First-principles data

Compound	Case	Functional	Remark	Result
Si(100)-(2×1), with one Cl on each dimer atom	etch step (*Si)2SiCl2 → the surface without it + SiCl2(g) (SiCl2 leaving; once the site has reacted with 1 Cl2), 1.18 nm² cell	r²SCAN+rVV10	not checked against measurements; includes the strain of a crowded layer	reaction energy with the products still adsorbed 1.30 eV
TiN (100), bare	reaction APTES → Si(OEt)2(C3H8N)* + OEt* (APTES = (3-aminopropyl)triethoxysilane), 1.16 nm² supercell	RPBE//r²SCAN+rVV10	not checked against measurements; the product is barely a minimum	reaction energy before product desorption, relative to the separated reactants 0.87 eV
Ir(CH<sub>2</sub>CHCH)(ads) → Ir(ads) + CH<sub>2</sub>CHCH(ads) on Ir(111)	-	r²SCAN+rVV10//rev-vdW-DF2	this method puts whole depositions too far uphill	reaction energy with each species adsorbed separately 0.16 eV
reaction of adsorbed SiCH₃ with adsorbed H to form adsorbed CH₄ and adsorbed Si on Ni-terminated δ-Ni₂Si(100) (unit cell with b < a < c)	-	optB88-vdW//rev-vdW-DF2	not checked against measurements; the surface itself rearranges	reaction energy with each species adsorbed separately 0.05 eV
a-WO<sub>3</sub> surface (4.1 OH nm⁻²) representing the native oxide of tungsten	reaction Ru(tmm)(CO)3 → Ru(tmm)(CO)2* + CO (Ru(tmm)(CO)3 = tricarbonyl(trimethylenemethane)ruthenium) at a full inhibitor layer of trimethoxy(propyl)silane (bound by Si(nPr)(OMe)3 + H* → SiC5H13O2* + CH4O; 2.0 per nm²), less one molecule per cell,, 1.46 nm² supercell	HSE06-D3(BJ)//r²SCAN+rVV10	not checked against measurements; one patch of a glass that a learned potential made	ΔE<sub>r</sub> for non-interacting reactants going to non-interacting products 1.06 eV
amorphous Ta<sub>2</sub>O<sub>5</sub> with 4.7×10¹⁴ OH/cm²	reaction RuCpEt(CO)2 → Ru(C5H5)Et(CO)* + CO (RuCpEt(CO)2 = dicarbonyl(cyclopentadienyl)(ethyl)ruthenium), 1.27 nm² supercell	ωB97M-V//r²SCAN+rVV10	not checked against measurements; one patch of a glass that a learned potential made; the slab has a lower form	reaction energy before product desorption, relative to the separated reactants 0.37 eV; ΔE<sub>r</sub> for non-interacting reactants going to non-interacting products 0.58 eV; product desorption energy 0.22 eV
CH<sub>2</sub>C(O)CHC(CH<sub>2</sub>)O_ad → CH<sub>2</sub>CCHC(CH<sub>2</sub>)O_ad + O_ad on PtSi (011) (Si-terminated, axes b < a < c)	-	rev-vdW-DF2	not checked against measurements; the surface itself rearranges	reaction energy with each species adsorbed separately 0.52 eV
reaction HCl* → Cl* + H* on Al-terminated θ-CuAl2(001) precovered with 9.6 Cl per nm²	surface cell area 1.46 nm²	rev-vdW-DF2	not checked against measurements; the surface itself rearranges; an adsorbed state may be short-lived; the layer has a lower arrangement that the search missed; may include a further rebuilding of the surface	reaction energy with each species adsorbed separately -0.98 eV
the reaction CH3C(O)NCH2* + O* → CH3C(O)NCH* + OH* on Ru(0001)	-	r²SCAN+rVV10//rev-vdW-DF2	not checked against measurements	reaction energy with each species adsorbed separately 0.71 eV
the reaction CH3C(O)CHC(O)O* → CH3C(O)CHCO* + O* on Cu(111)	-	RPBE//rev-vdW-DF2	not checked against measurements	reaction energy with each species adsorbed separately 0.78 eV
five-coordinate site of α-AlF<sub>3</sub>(01-12)	ligand transfer F* + GaCl3 → Cl* + GaFCl2, which hands Cl to a top Al atom (originally bonded to 5 F), 1.92 nm² surface cell	HSE06-D3(BJ)//r²SCAN+rVV10	not checked against measurements; the ligand ends on another atom	energy change of reaction, separated reactants to products after desorption 0.68 eV
bare C54-TiSi2(001)	reaction Hf(NMe2)4 → C8H23HfN4* + H* (by C-H scission; Hf(NMe2)4 = tetrakis(dimethylamido)hafnium) at a full inhibitor layer of 3-hexyne (bound by hexyne → C6H9* + H*; 2.6 per nm²), less one molecule per cell,, 1.57 nm² cell	optB88-vdW//r²SCAN+rVV10	not checked against measurements; the slab has a lower form	reaction energy before product desorption, relative to the separated reactants -1.80 eV